Computed values

Formula & Space group & Method & Remark & Energy of formation [eV per atom] \\
\hline
MgPt5 & Cmmm & MACE-MPA-0 (machine-learned potential) & - & -0.40 \\
Cd2SnSiP4 & I-42m & PBEsol+D3(BJ) & doubtful: it includes the strain energy of another functional's geometry & -0.05 \\
MoTiSiGe3 & C2 & DFT (LDA) & doubtful: it includes the strain energy of another functional's geometry & -0.39 \\
PtZnAg2 & P4mm, #99 & PBEsol+SOC & doubtful: it includes the strain energy of another functional's geometry & -0.16 \\
In2Si & C2/m, #12 & DFT-PBEsol & - & 0.18 \\
Cr3Si-type V3As & - & WC & - & -0.49 \\
CoCuGa2 & I-4m2, #119 & MACE-MPA-0 (machine-learned potential) & - & -0.14 \\
MoNiGa & I4mm, #107 & r2SCAN+rVV10 & - & -0.15 \\
La2MnSn & R3m & DFT-PBEsol & not the ground state & -0.15 \\
Ni3PdSi8 & Pm-3m, #221 & DFT-r2SCAN & - & -0.28 \\
Ti2NbGe3 & P-6m2 & MS0 & doubtful: it includes the strain energy of another functional's geometry & -0.43 \\
Hg3Mg3ZnSe7 & R3, #146 & PET-OMat-S (machine-learned potential) & - & -0.71 \\
La10PN & P2/m, #10 & PET-OMAD-S (machine-learned potential) & - & -0.46 \\
ordered Hg0.2Zn0.8S & I-4, #82 & SevenNet-0 (machine-learned potential) & - & -0.66 \\
ScPS2 & Cm & DFT-r2SCAN & - & -1.33 \\
Al3As2Sb & Imm2 & DFT-r2SCAN & - & -0.48 \\